{"formula": "nickel germanide (NiGe)", "sg": "No. 198", "xc": "DFT-PBEsol", "electronic density of states near the Fermi level (within about 0.2 eV) [states/eV per atom]": 0.386}